Computed values

Within PBEsol on r²SCAN geometries, interstitial Al in amorphous Na2Si2O5 (E_F at midgap) (remark: not checked against measurements; a learned potential made the glass) is found to have a minimum-energy charge state q of 3 e.
the reaction SiHF3* → SiHF2* + F* on Si-terminated TaSi2(10-12) was studied in optB88-vdW//rev-vdW-DF2 (remark: the same calculation in rev-vdW-DF2 missed its lab check; a lower path, on which other bonds change too, may exist), where its activation barrier relative to the adsorbed reactant equals 0.86 eV and its transition-state energy relative to the gas-phase reactant equals 0.55 eV.
Within RPBE//rev-vdW-DF2, the reaction RhCl3* + SiCl3* → RhCl2* + SiCl4* on Si-terminated MnP-type RhSi(011) (axes b < a < c) (remark: this method puts whole depositions too far uphill) is found to have a reaction energy at infinite separation of the adsorbed species of 0.10 eV.
an intermediate of the gas-phase ligand exchange NiCl2 + AlH3 → NiHCl + AlH2Cl (triplet, with both the old and the new bonds) was studied in PW6B95-D3(BJ)//ωB97X-D3(BJ) (remark: not checked against measurements), where its ΔH(298 K) relative to separated reactants equals -181.5 kJ/mol.